First-principles data

amorphous InGaZnO4 of low density (4.75 g/cm³), Ga atom (bonded to 4 O; 3.48 Å from the defect) at interstitial H (charge +1; as a hydroxyl; nearest metals Zn at 2.4 Å, Ga at 2.5 Å, Zn at 2.7 Å, Zn at 3.3 Å and Zn at 3.3 Å); r²SCAN (remark: such values missed their lab check; a learned potential made the glass; includes a lasting rearrangement of the glass); ⁷¹Ga QCC (C_Q): -22.9 MHz; asymmetry η_Q of the quadrupole coupling tensor: 0.68